Calculated properties

(0001) face of beta-Si₃N₄ carrying 6.0 NH₂ sites and 6.0 NH sites per nm², band of the skeletal bend at CH bonded to two C and Hf (the lower in wavenumber of 2 such; 2 modes per cell) at the reacting site after the step N-H* + HfCp(NMe2)3 → N-Hf(C5H5)(NMe2)2* + HNMe2, cell covering 1.5 square nanometres by rev-vdW-DF2 (remark: not checked against measurements; the product may have lower forms) -> IR intensity per cell from the dynamic dipole normal to the surface 4.1 km/mol
H-passivated Si(100)-2×1 surface made up of H–Si–Si–H dimers, band of the Si-H stretch of SiH bonded to three Si (one mode per cell) at the reacting site before the step Si-H* + HfCl4 → Si-Cl* + HfHCl3, cell covering 1.2 square nanometres by GGA-PBEsol (remark: not checked against measurements) -> IR intensity per cell from the dynamic dipole normal to the surface 13 km/mol
α-cristobalite SiO₂(101) slab bearing 4.9 single silanols (≡Si-OH) per square nanometer of surface, band of the O-H stretch of weakly hydrogen-bonded OH bonded to Hf and Si (one mode per cell) at the reacting site after the step Hf-O-H* + ZrCl4 → Hf-O-ZrCl3* + HCl (earlier: HfCl4 binds at O-H and loses Cl as HCl, then H2O replaces the grafted group's Cl with OH, releasing HCl (three times)), cell covering 1.6 square nanometres by r2SCAN+rVV10 (remark: not checked against measurements; the product may have lower forms) -> IR intensity per cell from the dynamic dipole normal to the surface 0.8 km/mol
a-Al₂O₃ (7.2 OH/nm²), band of the symmetric Si-C stretch of CH3 bonded to Si (mixed with the motion of the slab's own bonds; rock of CH3 bonded to Si; one mode per cell) at the reacting site after the step O-H* + SiMe3(NMe2) → O-SiMe3* + HNMe2, cell covering 1.1 square nanometres by GGA-PBEsol (remark: not checked against measurements; one small patch, and a learned potential made the glass; the product may have lower forms; rough, from few k-points) -> infrared intensity per cell, sum of the two in-plane polarizations 7.3 km/mol
hydroxylated monoclinic HfO2(-111), with 2.3 terminal OH and 2.3 bridging OH per nm², band of the Hf-O stretch of OH bonded to Hf (one mode per cell) at the reacting site after the step O-H* + HfI4 → O-HfI3* + HI, 1.3 nm² cell by r2SCAN+rVV10 (remark: not checked against measurements; the product may have lower forms) -> IR intensity per cell from the dynamic dipole normal to the surface 23 km/mol
Ge(001)-(2×1):H surface, band of the scissor of GeH2 bonded to two Ge (2 modes per cell) at the reacting site before the step H* + H* → H2(g) (with both atoms from the first of two neighbouring top atoms that aren't dimerised (GeH-H and GeH-H); each site atom also has an outer H), cell covering 2.6 square nanometres by GGA-PBEsol (remark: not checked against measurements; rough, from few k-points) -> infrared intensity per cell, sum of the two in-plane polarizations 18 km/mol
AlN(0001) surface with 75% of the surface Al sites terminated by NH₂ and 25% by NH₃, band of the N-H stretch of hydrogen-bonded NH3 bonded to Al (the lower in wavenumber of 2 such; 3 modes per cell), cell covering 1.0 square nanometres by GGA-PBEsol (remark: not checked against measurements; the slab has an unscreened polarization field; rough, from few k-points) -> infrared intensity per cell, sum of the two in-plane polarizations 5100 km/mol